Computed values

Compound, Space group, Case, Theory, Result
Sc5Zn4Al, P4/mmm, -, PET-OMat-S (machine-learned potential), volume 19 Å³ per atom
intermetallic TiMo₃(0 1 0) slab, Cmmm, 11.2 Å slab, TASK, work function 4.1 eV